Computed values

| formula | space group | case | functional | result |
|---|---|---|---|---|
| W$_3$Te$_2$S$_4$ | C2/c | - | HSE06 hybrid DFT | theoretical least direct gap 1.62 eV; theoretical band gap with spin-orbit coupling 1.33 eV |
| PrNiSb | F-43m | - | r2SCAN+rVV10 | density 7.75 g/cm³; energy above competing phases 53 meV/atom |
| NaPd$_4$Si$_4$ | I422 | - | r2SCAN meta-GGA | density 5.81 g/cm³; cohesive energy 4.37 eV/atom; states at Fermi level 0.34 per eV per atom |
| half-Heusler HfRhAs | F$\bar{4}$3m | - | r2SCAN meta-GGA | density 10.77 g/cm³; energy above competing phases -93 meV/atom; cohesive energy 5.99 eV/atom |
| Zr$_2$O | P6$_3$/mmc | - | r2SCAN meta-GGA | formation energy -1.76 eV/atom |
| BaCa2Te3 | P-3m1 | - | HSE06 hybrid DFT | theoretical least direct gap 2.77 eV; theoretical band gap with spin-orbit coupling 1.74 eV |
| Ag$_8$Ru$_8$O$_{27}$ | C222 | compare: elements | RPBE | volume in RPBE 12.63 Å³ per atom; formation energy in RPBE -0.467 eV per atom; largest moment on an atom in RPBE 0.00 μB |
| YInTiO$_5$ | Pnma | (101) slab | r2SCAN meta-GGA | surface energy 0.97 J/m2 |
| Zn$_3$BeTe$_4$ | Pmn2$_1$ | H interstitial | r2SCAN+rVV10, against HSE06's band edges | defect's donor level, below the conduction-band bottom 2.04 eV; defect's acceptor level, above the valence-band top 0.54 eV; defect's deepest level, from the nearer band edge 0.54 eV; formation energy of interstitial H⁺ at the valence-band top 1.44 eV |
| VBO$_4$ | I$\bar{4}$ | - | HSE06 hybrid DFT | theoretical band gap 4.54 eV |
| V$_2$O$_5$·3H$_2$O | C2 | - | r2SCAN+rVV10 | net magnetic moment 0.00 μB/atom |
| ordered Cs$_{0.5}$Na$_{0.5}$Sn$_{0.25}$Si$_{2.75}$As$_{2.5}$P$_{0.5}$ | P1 | - | HSE06 hybrid DFT | theoretical band gap 1.78 eV |
| Y$_2$Zr$_4$C$_5$F$_2$ | R$\bar{3}$m | - | r2SCAN+rVV10 | net magnetic moment 0.00 μB/atom |
| B20 PtGa | - | (210) slab | r2SCAN meta-GGA | surface energy 1.30 J/m2 |
| CaY$_5$RuIr$_3$Ge$_2$Si$_4$ | Cm | - | r2SCAN meta-GGA | bulk modulus 110 GPa |
| CsPt$_4$Al$_4$ | I422 | - | r2SCAN meta-GGA | net magnetic moment 0.00 μB/atom |